[r2SCAN+U] Ni3(AsO4)2 in Cmce, neutral O vacancy, O-rich: defect formation energy = 2.83 eV
[DFT (r2SCAN)] NaHf2N3 in Cmcm, neutral nitrogen vacancy (VN), N-rich: defect formation energy = 3.12 eV
[r2SCAN+rVV10] Hg2Cd2ZnTe5 in I-4m2, neutral mercury vacancy (VHg), Hg-rich: defect formation energy = 1.25 eV
[DFT (r2SCAN)] LiGd2RuO6 in P2_1/c, neutral oxygen vacancy (VO), O-rich: defect formation energy = 4.15 eV
[DFT (r2SCAN)] Ti6O2N in P-31m, neutral nitrogen vacancy (VN), N-rich: defect formation energy = 3.95 eV
[DFT (r2SCAN)] clinopyroxene magnesium metagermanate in C2/c, neutral oxygen vacancy (VO), O-rich: defect formation energy = 3.73 eV
[DFT (r2SCAN)] Ca3Ga2O6 in I4/mmm, neutral oxygen vacancy (VO), O-rich: defect formation energy = 4.59 eV
[r2SCAN+U] Ca5Co3Si4O16 in P-1, neutral O vacancy, O-rich: defect formation energy = 5.91 eV